{"compound": "trigonal Al2As2GaP", "space_group": "P3m1", "system": "neutral V(As) (next to 3 Al and 1 Ga), cell size N_atoms = 24", "method": "GGA-PBE", "remark": "doubtful: the moment doesn't fit the electron count, so bands are partly filled on this k-mesh", "total magnetization of the cell [Bohr magnetons]": 0.880, "highest spin magnetic moment among all atomic sites [Bohr magnetons]": 0.051}
{"compound": "rhombohedral LuORbS(11-20)", "space_group": "R3m", "system": "film 5.5 angstroms in thickness", "method": "GGA-PBE", "electron affinity (EA) [eV]": 2.23}
{"compound": "cubic Nb", "space_group": "Im-3m", "system": "Hf(Nb), 1 out of 32", "method": "GGA-PBEsol", "unit-cell parameter a [angstrom]": 3.279, "mean dopant-site bond length (CN = 8) [angstrom]": 2.889, "atomic volume change ΔΩ/Ω_0 [%]": 0.608}
{"compound": "rhombohedral indium gallium aluminum arsenide In2GaAl2As5", "space_group": "R3m", "method": "PBEsol+D3(BJ)", "harmonic mean of the directional hole effective masses [m_e]": 0.091}
{"compound": "cubic zinc oxide ZnO", "space_group": "F-43m", "method": "SevenNet-0+D3(BJ) (machine-learned potential)", "E_form [eV/atom]": -1.47, "experiment": "ZnO (zincite, P63mc): formation enthalpy -348.28 kJ/mol (298 K)"}
{"compound": "tetragonal GeSi5", "space_group": "I-4m2", "system": "neutral Si(Ge), Si-rich environment, 30 atoms per supercell", "method": "GGA-PBE", "energy of formation [eV]": 0.00}
{"compound": "tetragonal In-Sn compound InSn(110)", "space_group": "P4/mmm", "system": "film 4.7 angstroms in thickness", "method": "GGA-PBEsol", "remark": "doubtful: it includes the strain energy of another functional's geometry", "γ_surf [J/m²]": 0.61}
{"compound": "orthorhombic PtSi", "space_group": "Pnma", "system": "(001) surface, 11.8 Å film", "method": "GGA-PBE", "remark": "doubtful: it includes the strain energy of another functional's geometry", "γ_surf [J/m²]": 1.41}
{"compound": "tetragonal HfOSi", "space_group": "P4/nmm", "system": "N(O), 1 out of 8", "method": "GGA-PBE", "remark": "doubtful: it includes the strain energy of another functional's geometry", "substitution energy E_sub [eV]": 1.66}
{"compound": "monoclinic scandium aluminum nitride ScAlN2(010)", "space_group": "Cm", "system": "film 10.2 angstroms in thickness", "method": "GGA-PBEsol", "γ_surf [J/m²]": 1.74}
{"compound": "hexagonal SSeSn", "space_group": "P6_3mc", "system": "two-dimensional crystal, 2-layer slab", "method": "HSE06@PBE", "remark": "doubtful", "ionisation energy [eV]": 6.86}
{"compound": "rhombohedral indium aluminum nitride InAlN2", "space_group": "R3m", "method": "LAK", "calculated minimum direct energy gap [eV]": 1.559, "experiment": "Al0.5In0.5N (alloy, wurtzite, P63mc): optical gap 2.56 eV (film, sputtered on sapphire, degenerate n-type 10^20-10^21 cm-3, Burstein-Moss shifted)"}
{"compound": "rhombohedral GeSb2Te4(10-11)", "space_group": "R-3m", "system": "film 11.0 angstroms in thickness", "method": "WC", "remark": "doubtful: it includes the strain energy of another functional's geometry", "γ_surf [J/m²]": 0.41}
{"compound": "Hf3Ta9In10", "space_group": "C2/m", "method": "r²SCAN", "calculated electronic band gap [eV]": 0.00}
{"compound": "trigonal CGe4Sn", "space_group": "P3m1", "system": "neutral V(C), cell size N_atoms = 24", "method": "DFT-LDA", "average DOS within approximately ±0.4 eV of the Fermi level [states/eV per atom]": 0.264}
{"compound": "TiPtSiGe", "space_group": "Pmn21", "method": "PET-OMAD-S (machine-learned potential)", "G_VRH [GPa]": 53.06, "polycrystalline Young's modulus (Hill) [GPa]": 141.8, "ν_H": 0.336, "longitudinal wave velocity of the polycrystalline aggregate [km/s]": 4.864, "isotropic aggregate V_S [km/s]": 2.418, "Debye temperature derived from elastic moduli [K]": 322.5}